Calculated properties

When NiTa2Zr4Ge2 [Amm2, no. 38] is calculated with PET-OMat-S (machine-learned potential), the isotropic aggregate VS is 2.713 km/s and the Debye temperature derived from elastic moduli is 340.2 K.
When the (100) face of CdRb2FCl3 [Immm, no. 71] (thickness t = 11.1 Å) is calculated with LDA, the electron affinity (EA) is 3.19 eV.
We ran PBEsol on a Sn dopant on a P site (SnP) in BSi2P [I-42d, no. 122] (on 1 of 16 sublattice sites) (remark: doubtful) and found that its ΔE_sub is 2.64 eV.
When a nanosheet of alpha-SnO [P4/nmm, no. 129] (3-layer stack) is calculated with r²SCAN+D3(BJ), the mean nearest-neighbour (NN) spacing is 2.222 Å, the thickness between the outermost atoms is 12.00 Å and the average spacing between adjacent layers is 4.833 Å.
When Ga4Cu2S6IBr [P1, no. 1] is calculated with HSE06 (remark: doubtful: it includes the strain energy of another functional's geometry), the energy relative to the composition-weighted average of CuGa2S3Br and CuGa2S3I in their Cm forms is -0.666 meV/atom.
We ran HSE06 on the (11-20) surface of PdCuSn2 [P-3m1] (8.2 Å film) and found that its work function is 4.42 eV.
When a Sn dopant on an In site (SnIn) in Al5InN5As [P3m1, no. 156] (on 1 of 4 sublattice sites) is calculated with PBEsol, the ΔE_sub is 0.32 eV.
When a nanosheet of Sn2CaBr6 [C2/m, no. 12] (number of layers: 1) is calculated with LDA, the calculated direct gap Eg,dir is 2.700 eV.
We ran HSE06+D3(BJ) on an I dopant on a Te site (ITe) in ZrOTe [P4/nmm, no. 129] (on 1 of 8 sublattice sites) and found that its calculated gap between the highest occupied and lowest unoccupied levels is 0.000 eV.
When the (110) face of Li2NaSb [Fm-3m, no. 225] (thickness t = 12.0 Å) is calculated with r²SCAN+rVV10, the calculated energy gap is 1.10 eV.
We ran r²SCAN on GaZn3Cu [Cmcm, no. 63] and found that its mean atomic volume is 14.3 Å^3/atom.
When neutral antisite Sr on the Te sublattice (SrTe) in SrTeO4 [C2/c, no. 15] (24-site supercell) is calculated with HSE06 (remark: doubtful: two programs disagree under PBEsol), the calculated largest gap near EF is 1.911 eV and the largest local spin magnetic moment μ_spin is 1.039 μB.
We ran r²SCAN on the (010) face of IrV9 [C2/m, no. 12] (thickness t = 8.4 Å) and found that its work function is 4.81 eV.
We ran HSE06 on a Hg dopant on an Al site (HgAl) in AlIn2ScN4 [R3m, no. 160] (on 1 of 4 sublattice sites) and found that its calculated largest gap near EF is 1.082 eV, its calculated gap between the highest occupied and lowest unoccupied levels is 0.000 eV, its total magnetic moment per cell is 1 μB and its largest local spin magnetic moment μ_spin is 0.200 μB.
We ran GW (G₀W₀@r²SCAN) on SnSb2Te4 [R-3m, no. 166] and found that its calculated largest gap near EF is 0.435 eV and its calculated gap between the highest occupied and lowest unoccupied levels is 0.435 eV.
When the (110) surface of Hf5In3 [P4/mmm] (8.7 Å film) is calculated with BLYP, the work function is 3.20 eV.